Calculated properties

1. tetragonal BaTiO<sub>3</sub> [P4mm], In<sub>Ba</sub> center: DFT-HSE06 (remark: the perfect host is probably unstable at 0 K; this method missed its lab check on levels) emission linewidth at 300 K for hole capture by the 0 charge state 0.61 eV
2. isolated neutral H–Pt atom pair, lowest electronic state found, relative to the separate atoms: scalar-relativistic ωB97M-V (remark: not checked against measurements) potential energy of interaction with the atoms 0.3 Å apart 517.9 eV, potential energy of interaction with the atoms 0.35 Å apart 356.3 eV, potential energy of interaction with the atoms 0.4 Å apart 251.8 eV
3. the gas-phase oxidative addition Co(CO)3 + CH3CH2I → Co(C2H5)I(CO)3: r2SCAN-D4//ωB97X-D3(BJ) (remark: the same calculation in ωB97M-V missed its lab check on activation energies; backside and radical paths weren't searched) enthalpic barrier at 298 K from infinitely separated reactants along the doublet reaction path 14.8 kJ/mol
4. anatase TiO<sub>2</sub> co-doped with 1 Mg and 2 Ta on Ti sites per 8 formula units, lowest arrangement found, stress-free, space group Cm: DFT-PBEsol (remark: not checked against measurements) lowest optical phonon frequency at q = 0 (24-atom cell, no non-analytic correction) 44 cm⁻¹, highest long-wavelength optical phonon frequency (24-atom cell, no longitudinal-transverse splitting) 877 cm⁻¹
5. amorphous In-Ga-Zn oxide (In:Ga:Zn = 2:1:1), Ga atom (bonded to 5 O; 3.30 Å from the defect) at an O vacancy (charge 0; the missing O was bonded to 3 In; nearest metals In at 1.7 Å, In at 1.9 Å, In at 2.3 Å, In at 3.1 Å and Ga at 3.3 Å): HSE06 on r2SCAN geometries (remark: such values missed their lab check; a learned potential made the glass) ⁷¹Ga quadrupole coupling constant (C_Q) 15.4 MHz
6. bare molybdenum(110), reaction MoCl5 → MoCl4* + Cl* at a full inhibitor layer of acetylacetone (enol) (bound by Hacac → C5H7O2* + ½ H2; 3.3 per nm²), 1.54 nm² cell, gas at 10 Pa: transition-state theory on rev-vdW-DF2//r2SCAN+rVV10 (remark: not checked against measurements; a product has no bond to the surface, and might desorb; each molecule is taken to wait as the bound ion; from a constrained structure, not a true saddle; the adsorbed precursor is ionized, so this holds only at about one per cell; the product can fall back, so it assumes a further step that takes 1 s; the top may be a constrained point on the way into the layer; with estimated vibrations) log10 of the net rate per site in s⁻¹ at 250 °C, ignoring competing reactions -7.1, log10 of the net rate per site in s⁻¹ at 400 °C, ignoring competing reactions -8.4, log10 of the net rate per site in s⁻¹ at 550 °C, ignoring competing reactions -9.5
7. amorphous Al<sub>2</sub>O<sub>3</sub> with a surface fluorine density of 7.2 nm⁻², intact adsorbed pyridine, coverage 0.90 per nm²: r2SCAN on r2SCAN+rVV10 geometries (remark: one small patch, and a learned potential made the glass; the surface is metastable, as it has a lower form) change in vacuum level on adsorption (after minus before) -1.62 eV
8. a single Bi adatom on bare cubic TaN(100), distorted, unreacted with the surface: r2SCAN+rVV10 (remark: this method missed its lab check; the slab's magnetism may be an artefact; a soft, vacancy-free slab, unlike the real crystal) E<sub>bind</sub> vs. free atom (> 0 if bound) 2.70 eV
9. amorphous SiO2 with 4.1 OH per nm², carrying the product of O-H* + Ru(dmpd)2 → O-Ru(dmpd)* + Hdmpd, reaction Ru(dmpd)* + H2 → RuH* + Hdmpd, 1.45 nm² cell: optB88-vdW//r2SCAN+rVV10 (remark: not checked against measurements; a spin crossing wasn't calculated; one patch of a glass that a learned potential made; the precursor's own reaction is doubtful; the slab has a lower form) ΔE‡ (from the adsorbed state) 0.42 eV, E<sub>TS</sub> relative to the separated reactants -0.07 eV
10. 4H-SiC, P<sub>Si</sub>-F<sub>C</sub> associate, in its lowest form at each charge: DD-r2SCAN (remark: not checked against measurements) trap level E<sub>t</sub> − E<sub>v</sub> (0/+1) 2.69 eV, pressure coefficient of ε(+1/0) − E<sub>V</sub> -1 meV/GPa, pressure coefficient of the (+1/0) transition level relative to the conduction band, as depth below the CBM 3 meV/GPa
11. aqueous-phase [Ge(OH)<sub>3</sub>(H<sub>2</sub>O)<sub>2</sub>]+, trigonal bipyramidal, singlet: ωB97M-V/SMD//B3LYP-D4 with no outer waters intrinsic atomic orbital (IAO) charge of the Ge atom 1.78 e, mean IAO fragment charge per hydroxido ligand -0.44 e, ⟨q<sub>IAO</sub>⟩ of the H₂O ligands 0.26 e, IAO charge on the most positive H 0.460 e
12. gaseous FeO(OH), name: hydroxooxoiron: ωB97M-V//ωB97X-D3(BJ) (remark: a ground state's spin is unsure; spin-contaminated) proportion of O 2p character in the vertically ionised molecular orbital 94 %, proportion of Fe 3d character in the vertically ionised molecular orbital 5 %, RMS radius of the orbital vacated by vertical ionization 1.0 angstrom
13. first transition state in the aqueous oxidation of the Si-H bond of Si(OH)3-H by peracetic acid, 3 further explicit waters, etchant at 1 mol/L, multistep oxidation; at this point: Si-O forms and H transfer: B3LYP-D4/C-PCM distance between the central Si and the leaving H 1.468 angstrom, absolute value of the imaginary frequency 508 cm⁻¹, Si-O distance (forming bond) 2.104 angstrom, attack angle relative to the bond to the leaving group 81 deg
14. gas-phase insertion reaction of SiCl<sub>2</sub> with SiH<sub>2</sub>Cl<sub>2</sub> giving SiHCl<sub>2</sub>SiHCl<sub>2</sub>: transition-state theory with Eckart tunneling on PW6B95-D3(BJ)//ωB97X-D3(BJ) (remark: the same calculation in ωB97M-V missed its lab check on rates; may be far slower at low pressure) log10 rate constant (cm3 molecule-1 s-1, 100 °C, high-P limit) -23.3, log10 rate constant (cm3 molecule-1 s-1, 200 °C, high-P limit) -21.4, log10 rate constant (cm3 molecule-1 s-1, 300 °C, high-P limit) -20.2, log10 rate constant (cm3 molecule-1 s-1, 400 °C, high-P limit) -19.2
15. single Li atom on free-standing monolayer 1H-WSe<sub>2</sub> with a single W vacancy: r2SCAN+rVV10 (remark: not checked against measurements; a trap on the path costs more to leave; from below, a trap on the path costs more to leave; leaving the opening costs more) energy barrier for penetration through the sheet from above, measured from the landing site 0.02 eV, out-of-plane diffusion barrier across the sheet from the bottom side, from the landing site 0.02 eV
16. MoO2(HCl)(NH)Cl adsorbed on Mo/N-terminated β-Mo2N(001): rev-vdW-DF2 (remark: some starts fell apart, so it may be short-lived) net charge of the adsorbed species by Bader analysis -1.73 e, ΔWF on adsorption, 1.08 nm² per adsorbate 0.23 eV, highest harmonic vibrational frequency of the adsorbate 3403 cm⁻¹